| Crystal | Space group | Case | Functional | Remark | Maximum potential energy along the trajectory relative to the perfect crystal [eV] |
|---|---|---|---|---|---|
| Si | #227 | primary knock-on silicon atom, struck atom bonded to 4 Si, 24.8 eV transferred, single event, 144 atoms per cell, 0 K, initial momentum along [-1 0.03 0.54], 40° off the direction to a bonded atom, Si lying 3.7 Å downrange at a lateral offset of 1.1 Å | PBEsol on r2SCAN geometries | not checked against measurements | 17.31 |